DFT results

indium gallium oxide (amorphous, 1 In per 5 Ga), Ga atom (bonded to 4 O; 3.77 Å from the defect) at an O vacancy holding one H (charge -1; as H on metal; the missing O was bonded to 3 Ga; nearest metals Ga at 1.8 Å, Ga at 1.8 Å, Ga at 2.0 Å, Ga at 3.3 Å and Ga at 3.6 Å); LAK on r²SCAN geometries (remark: such values missed their lab check; a learned potential made the glass; metals trap two of the electrons, and in HSE06 such forms are almost never as stable as charge +1); nuclear quadrupole coupling constant C_Q of ⁷¹Ga: 21.8 MHz